## CsBrF [No. 139]
DFT-HSE06 results
bulk modulus B_0: 17 GPa

## SrAg2SbAs [P4/nmm]
DFT-PBEsol results
bulk modulus B_0: 67 GPa

## Pt4Ni4Ga [I4/mmm]
DFT-r2SCAN results
remark: doubtful
bulk modulus B_0: 227 GPa

## RhTi₃ [No. 63]
PET-OMAD-S (machine-learned potential) results
bulk modulus B_0: 140 GPa

## ScMo2In4 [I4/mmm]
MACE-MPA-0 (machine-learned potential) results
bulk modulus B_0: 113 GPa

## MnFe4Co [P3m1]
MEAM (force field) results
bulk modulus B_0: 176 GPa

## Rh7Co2 [P-31m]
SevenNet-l3i5 (machine-learned potential) results
remark: not the ground state
bulk modulus B_0: 214 GPa

## ordered ScAgTiSe₃.₅S₀.₅ [No. 8]
PET-OMAD-S (machine-learned potential) results
bulk modulus B_0: 68 GPa

## MnFe3CoNi [P4mm]
MACE-MPA-0 (machine-learned potential) results
bulk modulus B_0: 144 GPa

## Ga₂Co [No. 139]
DFT-PBEsol results
bulk modulus B_0: 131 GPa

## HfSiC₂ [No. 26]
PET-OMat-S (machine-learned potential) results
remark: doubtful: the cell is unstable against strain in DFT
bulk modulus B_0: 171 GPa

## Pd₂Co₅ [No. 12]
DFT-PBEsol results
bulk modulus B_0: 224 GPa

## MoRu5Co [P3m1]
DFT-PBEsol results
bulk modulus B_0: 315 GPa

## Bi₃Sc₉CN₂ [No. 164]
DFT-PBEsol results
bulk modulus B_0: 106 GPa

## Cd4ZnS3Se2 [Cm]
Stillinger-Weber (force field) results
bulk modulus B_0: 62 GPa

## Y₃AsS₂ [No. 164]
PET-OMAD-S (machine-learned potential) results
bulk modulus B_0: 90 GPa

## ordered Hf₀.₅Zr₁.₅Pt₂GaBi [No. 5]
PET-OMAD-S (machine-learned potential) results
bulk modulus B_0: 136 GPa

## Co₂RhSc₃ [No. 123]
DFT-PBEsol results
bulk modulus B_0: 136 GPa

## Hf₄Cu₂YLaN₈ [No. 38]
DFT-r2SCAN results
bulk modulus B_0: 208 GPa

## Sc₃Sb₂S [No. 164]
DFT-PBEsol results
bulk modulus B_0: 81 GPa

## VHf₃N₄ [No. 221]
SevenNet-l3i5 (machine-learned potential) results
remark: not the ground state
bulk modulus B_0: 285 GPa

## Ga2SiSe [I-42d]
MACE-MPA-0 (machine-learned potential) results
bulk modulus B_0: 54 GPa

## NbRh5In4 [P4/mmm]
MACE-MPA-0 (machine-learned potential) results
bulk modulus B_0: 148 GPa

## SnInAg [No. 10]
DFT-PBEsol results
bulk modulus B_0: 62 GPa